DFT results

Within r2SCAN meta-GGA, the 9 non-hydroxyl O atoms (those within 4 Å of the defect) at interstitial H (charge -1; as a hydroxyl; nearest metals In at 2.6 Å, In at 2.7 Å, In at 2.9 Å, Ga at 3.1 Å and In at 3.3 Å) in amorphous InGaZnO4 of low density (5.53 g/cm³) (remark: not checked against measurements; a learned potential made the glass; metals trap two of the electrons, and in HSE06 such forms are almost never as stable as charge +1; without the cell's charged background, about 0.2 eV higher per unit of positive charge) is found to have a mean O 1s ΔBE (initial state, same atoms, defective minus defect-free) of -0.06 eV.
A Ta atom (bonded to 5 F, and to Si of the surface) of intact adsorbed TaF5 on bare Si(100), with buckled dimers (p(2×2)) (coverage 0.85 per nm²) was studied in r²SCAN+rVV10 (remark: partly dissociated, with a bond stretched by over 18%), where its minimum Ta–F bond length equals 1.83 angstrom, its longest Ta-F bond distance equals 2.33 angstrom, its tantalum–silicon bond distance to the surface equals 2.70 angstrom and its Δz above the uppermost heavy atom of the adsorbate-free surface equals 2.4 angstrom.
An O atom (in C5H2F6O2; bonded to H and C; donating an H bond to O) of reacted hexafluoroacetylacetone (enol) (turned into C6H5F6O2 (with CH3 from the slab, on Si)) on (101) face of alpha-cristobalite SiO2 with 2.4 O-bound trimethylsilyl groups and 2.4 OH groups per square nanometre (adsorbate coverage of 0.61 per nm²) was studied in PBEsol ΔSCF on r²SCAN+rVV10 geometries (remark: not checked against measurements; one of several forms of this termination; other products may be lower), where its core-level O 1s binding-energy shift (relative to O bonded to H and C in gaseous Hhfac) equals -2.18 eV.
Within PBEsol + defect scattering theory, off-center N on the Si site in Ru2Si (Pnma) (remark: not checked against measurements) is found to have a Tr(Δρ0)/(3c) (c → 0) of 32.6 μΩ cm per at.%.
Within ωB97M(2)//PBE0-D3(BJ), the gas-phase reaction GaHI2 → GaHI + I (remark: not checked against measurements) is found to have a bond dissociation enthalpy at 298 K of 297.2 kJ mol⁻¹.
A surface Ru atom (bonded to 9 Ru, and to 2 C and Cr of the adsorbate; 0.1 Å above the adsorbate-free surface's top heavy atom; one of 2 alike) beside reacted Cr(CO)6 (split into C4CrO4 (on Ru) and 2 × CO (on Ru)) on bare Ru(0001) (coverage 0.99 per nm²) was studied in r²SCAN ΔSCF on r²SCAN+rVV10 geometries (remark: its lab check passed, but had no case like this; other products may be lower), where its Ru 3d5/2 core-level binding energy relative to EF (calibrated against one experimental peak) equals 279.71 eV, its XPS chemical shift of Ru 3d5/2 from the substrate component equals -0.29 eV, its initial-state contribution to the Ru 3d5/2 core-level shift relative to the substrate peak equals -0.33 eV and its final-state (screening) contribution to the Ru 3d5/2 binding energy shift from the substrate line equals 0.04 eV.
A Hf atom (in Cl3Hf; bonded to 3 Cl, and to 3 N of the surface) of the adsorbed product of the step HfCl4 → HfCl3* + Cl* on pristine (0001) facet of β-phase Si3N4 (adsorbate coverage of 0.67 per nm²) was studied in r²SCAN+rVV10 (remark: the surface is metastable, as it has a lower form; the product may have lower forms), where its minimum Hf–Cl bond length equals 2.63 angstrom, its longest Hf-Cl bond distance equals 2.67 angstrom, its closest Hf–N contact distance to the surface equals 2.07 angstrom, its longest Hf–N bond length to the surface equals 2.12 angstrom and its Δz above the uppermost heavy atom of the adsorbate-free surface equals 0.5 angstrom.
An In atom (bonded to 6 O; 3.94 Å from the defect) at interstitial H (charge -1; as H on metal; nearest metals Ga at 1.6 Å, In at 2.1 Å, Ga at 2.9 Å, Ga at 3.3 Å and Ga at 3.7 Å) in amorphous phase of In-Ga-Zn-O with 2:1:1 cation stoichiometry was studied in r2SCAN meta-GGA (remark: such values missed their lab check, which had only other elements; a learned potential made the glass; usually not the lowest form at this charge; includes a lasting rearrangement of the glass), where its ¹¹⁵In C_Q equals -295 MHz and its quadrupolar asymmetry parameter ηQ equals 0.28.
chlorine substituting for oxygen in amorphous gallium zinc oxide with Ga:Zn = 1:1 (O site originally coordinated by two Ga (1.92, 1.96 Å) and two Zn (2.00, 2.21 Å), Fermi level at the CBM, relative to ½Cl2 and ½O2) was studied in HSE06 hybrid DFT (remark: a learned potential made the glass; not checked against measurements; one site in one model; the ion has left its site, so it's more like an interstitial near a neutral vacancy; includes a lasting rearrangement of the glass), where its formation energy in charge state -1 equals 2.36 eV.
Within RPBE + transition-state theory with a kT/h prefactor, a N3≡Ga• dangling bond near the SiO2/Al0.25Ga0.75N polar-face interfaces (0.6 Å into the Al0.25Ga0.75N from interface 1, the metal face, (0001), of Al0.25Ga0.75N against SiO2, total charge 0, reaction: among the atoms of Ga• + HF, a step that breaks O-H and forms O-H) (remark: one path at one site in one model; a more direct path may be much lower; more than one step, with one saddle converged; the reactants have a lower arrangement; not checked against measurements) is found to have a log10 of the ZPE-corrected forward rate constant in s⁻¹ at 125 °C of 3.2 and a log10 of the ZPE-corrected forward rate constant in s⁻¹ at 400 °C of 7.4.
Within r²SCAN with HSE06 band edges, P incorporated on the O sublattice in polar orthorhombic hafnia (Pca21) (lattice site of multiplicity 4 and Wyckoff letter a, bonded to 3 Hf and 1 O, bond lengths averaging 2.21 Å) (remark: a charge may not be stable; such peaks were too low in GaN; this method missed its lab check on levels) is found to have a peak emission energy Eem for hole capture at charge -1 (if radiative) of 2.34 eV.
Within r2SCAN meta-GGA, a H interstitial adjacent to C incorporated on the N sublattice in 2H-aluminum nitride (charge state 0, Cs symmetry) is found to have a C–H bond length at the defect of 1.092 angstrom and a total spin magnetic moment of 0 μB.
the surface reaction Me-amd(ads) + N2H4(ads) → HMe-amd(ads) + NH2NH(ads) on Ir(111) (HMe-amd: N,N'-dimethylacetamidine, Me-amd: N,N'-dimethylacetamidinate) was studied in r²SCAN+rVV10//rev-vdW-DF2 (remark: not checked against measurements), where its reaction energy relative to isolated adsorbed species, without coadsorbate interactions equals -0.24 eV.
the F-decorated bcc Mo Σ11(332)[1-10] symmetric tilt GB (1.07 at/nm² of solute) was studied in RPBE (remark: the same calculation in r2SCAN missed its lab check), where its segregation energy at the most stable site, relative to the most stable site in bulk Mo (negative = bound) equals -2.09 eV.
Within optB88-vdW//r²SCAN+rVV10, the reaction HfCp(NMe2)3 → Hf(C5H5)(NMe2)2* + NMe2* (HfCp(NMe2)3 = (cyclopentadienyl)tris(dimethylamido)hafnium) at a full inhibitor layer of methanethiol (bound by MeSH → CH3S* + ½ H2; 6.1 per nm²), less one molecule per cell, on bare Cu(111) (1.48 nm² cell) (remark: not checked against measurements; an unconfirmed saddle; the inhibitors move aside, over an unknown barrier) is found to have a saddle-point energy relative to the isolated reactants of 0.35 eV, an activation barrier relative to the adsorbed state of 1.42 eV and a TS energy on the inhibited surface relative to that on the uninhibited surface, each at its best site of 0.75 eV.
An O atom (bonded to 3 In; 3.03 Å from the defect) at an O vacancy holding two H (charge 0; as two H on metals; the missing O was bonded to 2 In, 1 Ga and 1 Zn; nearest metals In at 1.8 Å, Ga at 2.1 Å, Zn at 2.4 Å, In at 2.4 Å and In at 3.4 Å) in amorphous In-Ga-Zn oxide (In:Ga:Zn = 2:3:1) was studied in LAK on r²SCAN geometries (remark: such values missed their lab check; a learned potential made the glass), where its ¹⁷O C_Q equals 5.20 MHz.
An O self-interstitial adjacent to an O self-interstitial in baddeleyite (zirconium dioxide) (charge +1, spin 1/2, about C1 symmetry, nucleus: O with 1 O at 1.36 Å and 3 Zr at 2.20 to 2.39 Å, 1.36 Å from the atom with the most spin) was studied in HSE06 hybrid DFT, where its principal component of A(¹⁷O) with the smallest absolute value equals 10.3 MHz, its intermediate-magnitude principal value of the ¹⁷O hyperfine tensor equals 16.1 MHz, its principal component of A(¹⁷O) with the largest absolute value equals -84.6 MHz and its A_iso^core(¹⁷O) equals 24.2 MHz.
Hf replacing Si at the coherent twin interface with (111) twin plane in silicon carbide (F-43m) (ortho-twin, in the 0 charge state) was studied in HSE06 on r²SCAN geometries (remark: not checked against measurements), where its segregation energy at the site closest to the fault plane (negative = bound) equals 0.014 eV and its segregation energy at the lowest-energy site near the fault (negative = bound) equals -0.195 eV.
Within HSE06 on r²SCAN geometries, an In atom (bonded to 6 O; 3.82 Å from the defect) at interstitial H (charge -1; as a hydroxyl; nearest metals Ga at 2.4 Å, Ga at 2.4 Å, Ga at 2.6 Å, In at 2.9 Å and In at 3.1 Å) in amorphous In-Ga oxide (In:Ga = 1:1) (remark: such values missed their lab check, which had only other elements; a learned potential made the glass; it may ionize in a larger cell; metals trap two of the electrons, and in HSE06 such forms are almost never as stable as charge +1; includes a lasting rearrangement of the glass) is found to have a ¹¹⁵In C_Q of -374 MHz.
AlI3 on the hydroxylated (0001) face of alpha-phase Al2O3 bearing 15.3 bridging OH nm⁻² (molecular adsorption, coverage 0.73 nm⁻²) was studied in rev-vdW-DF2//r²SCAN+rVV10 (remark: not checked against measurements; counts from the monomer, though the vapour can be largely dimers), where its ΔE_ads (negative means binding) equals -2.75 eV.
An O atom (bonded to 3 Ga; 2.42 Å from the defect) at interstitial H (charge +1; as a hydroxyl; nearest metals Ga at 2.5 Å, Ga at 2.6 Å, Ga at 2.9 Å, Ga at 3.0 Å and Ga at 3.3 Å) in amorphous Ga2O3 was studied in HSE06 on r²SCAN geometries (remark: such values missed their lab check; a learned potential made the glass), where its ¹⁷O C_Q equals 5.49 MHz.